Calculated properties

Compound; Space group; System; Method; Remark; Result
GaCd2LiS4; I-42m, tetragonal; +1.5% isotropic strain within the (001) plane; HSE06; doubtful: two programs disagree under PBEsol; shortest S nearest-neighbour distance 2.294 angstrom
Sn5S2Te3; Cm, monoclinic; -; PBEsol; -; "shortest S nearest-neighbour distance 2.851 angstrom; maximum distance from S to its first-shell neighbors 2.956 angstrom"
La4S2TeSeH4; C2/m, monoclinic; -; r²SCAN; -; "shortest S nearest-neighbour distance 3.002 angstrom; maximum distance from S to its first-shell neighbors 3.072 angstrom"
Ag2In2Se3S; Pm; -; r²SCAN; -; "shortest S nearest-neighbour distance 2.397 angstrom; maximum distance from S to its first-shell neighbors 2.500 angstrom"
Cu2CdGeSSe3; Cm; -; r²SCAN; -; "shortest S nearest-neighbour distance 2.267 angstrom; maximum distance from S to its first-shell neighbors 2.571 angstrom"